{"formula": "TiN", "case": "neutral titanium monovacancy, 32-atom cell", "xc": "DFT (PBE)", "mean radial shift ⟨Δr⟩ of the defect's first neighbours (negative if inward) [Å]": 0.041, "largest atomic shift in the host crystal [Å]": 0.065}
{"formula": "TiSe", "sg": "P6_3/mmc, hexagonal", "case": "neutral selenium monovacancy, 36-atom cell", "xc": "DFT (PBEsol)", "mean radial shift ⟨Δr⟩ of the defect's first neighbours (negative if inward) [Å]": 0.044, "largest atomic shift in the host crystal [Å]": 0.049}
{"formula": "Ti2ZrSr3O9", "sg": "P-3m1, trigonal", "case": "neutral titanium monovacancy, 30-atom cell", "xc": "DFT-LDA", "mean radial shift ⟨Δr⟩ of the defect's first neighbours (negative if inward) [Å]": 0.058, "largest atomic shift in the host crystal [Å]": 0.311}
{"formula": "ordered In0.5Ga0.5Se", "sg": "R3m, rhombohedral", "case": "neutral indium-on-gallium antisite defect, 28-atom cell", "xc": "r2SCAN+D3(BJ)", "mean radial shift ⟨Δr⟩ of the defect's first neighbours (negative if inward) [Å]": 0.151, "largest atomic shift in the host crystal [Å]": 0.162}
{"formula": "cubic SrSi2", "case": "neutral silicon monovacancy, 24-atom cell", "xc": "r2SCAN meta-GGA", "mean radial shift ⟨Δr⟩ of the defect's first neighbours (negative if inward) [Å]": -0.007, "largest atomic shift in the host crystal [Å]": 0.444}
{"formula": "L11 CuPt", "sg": "R-3m, rhombohedral", "case": "neutral platinum monovacancy, 32-atom cell", "xc": "DFT (PBE)", "mean radial shift ⟨Δr⟩ of the defect's first neighbours (negative if inward) [Å]": -0.051, "largest atomic shift in the host crystal [Å]": 0.060}
{"formula": "ordered K0.5Rb0.5Au", "sg": "Fm-3m, cubic", "case": "neutral gold monovacancy, 32-atom cell", "xc": "r2SCAN meta-GGA", "mean radial shift ⟨Δr⟩ of the defect's first neighbours (negative if inward) [Å]": 0.093, "largest atomic shift in the host crystal [Å]": 0.133}
{"formula": "NbTiB4", "sg": "P-3m1, trigonal", "case": "neutral niobium monovacancy, 54-atom cell", "xc": "r2SCAN meta-GGA", "mean radial shift ⟨Δr⟩ of the defect's first neighbours (negative if inward) [Å]": -0.048, "largest atomic shift in the host crystal [Å]": 0.052}
{"formula": "Os2HfMgC4", "sg": "P4mm, tetragonal", "case": "neutral hafnium-on-magnesium antisite defect, 32-atom cell", "xc": "DFT (PBE)", "mean radial shift ⟨Δr⟩ of the defect's first neighbours (negative if inward) [Å]": -0.030, "largest atomic shift in the host crystal [Å]": 0.073}
{"formula": "LiAg", "sg": "P3m1", "case": "neutral Li vacancy (site 1 of 2), 36-atom cell", "xc": "DFT (PBE)", "mean radial shift ⟨Δr⟩ of the defect's first neighbours (negative if inward) [Å]": -0.025, "largest atomic shift in the host crystal [Å]": 0.062}
{"formula": "ordered Hf0.5Zr0.5S2", "sg": "P-3m1, trigonal", "case": "neutral hafnium monovacancy, 36-atom cell", "xc": "PBE+D3(BJ)", "mean radial shift ⟨Δr⟩ of the defect's first neighbours (negative if inward) [Å]": -0.116, "largest atomic shift in the host crystal [Å]": 0.130}
{"formula": "Ge6S2SeTe3", "sg": "P1, triclinic", "case": "neutral germanium-on-sulfur antisite defect (site 1 of 2), 24-atom cell", "xc": "DFT (PBEsol)", "mean radial shift ⟨Δr⟩ of the defect's first neighbours (negative if inward) [Å]": -0.013, "largest atomic shift in the host crystal [Å]": 0.104}
{"formula": "ordered In0.5Ga0.5P0.75Sb0.25", "sg": "Cmm2, orthorhombic", "case": "neutral antimony-on-gallium antisite defect, 32-atom cell", "xc": "DFT (PBEsol)", "mean radial shift ⟨Δr⟩ of the defect's first neighbours (negative if inward) [Å]": 0.201, "largest atomic shift in the host crystal [Å]": 0.380}
{"formula": "ordered In0.5Al0.5P0.75As0.25", "sg": "P1, triclinic", "case": "neutral aluminum monovacancy (next to 4 P), under +0.5% of biaxial strain in the (001) plane (on the ordered crystal's own axes), 32-atom cell", "xc": "DFT (PBEsol)", "mean radial shift ⟨Δr⟩ of the defect's first neighbours (negative if inward) [Å]": -0.149, "largest atomic shift in the host crystal [Å]": 0.322}
{"formula": "SnGeO2", "sg": "P4/nmm", "case": "neutral Ge vacancy, 32-atom cell", "xc": "rVV10", "mean radial shift ⟨Δr⟩ of the defect's first neighbours (negative if inward) [Å]": 0.239, "largest atomic shift in the host crystal [Å]": 0.245}
{"formula": "Ti3NbSi4", "sg": "Pmmm, orthorhombic", "case": "neutral silicon monovacancy (site 1 of 2), under +1% of biaxial strain in the (001) plane (on the ordered crystal's own axes), 32-atom cell", "xc": "DFT (PBEsol)", "mean radial shift ⟨Δr⟩ of the defect's first neighbours (negative if inward) [Å]": -0.026, "largest atomic shift in the host crystal [Å]": 0.098}